Simulation summary

When an O atom (bonded to 3 In and 1 Ga; 3.36 Å from the defect) at an O vacancy holding one H (charge +1; as H on metal; the missing O was bonded to 3 In; nearest metals In at 2.1 Å, In at 2.3 Å, In at 2.5 Å, Zn at 3.4 Å and In at 3.5 Å) in amorphous oxide with a metal composition of In:Ga:Zn = 5:1:6 is calculated with r2SCAN meta-GGA (remark: such values missed their lab check; a learned potential made the glass), the ¹⁷O quadrupole coupling C_Q (eQV_zz/h) is -2.10 MHz and the asymmetry parameter η of the electric field gradient tensor is 0.11.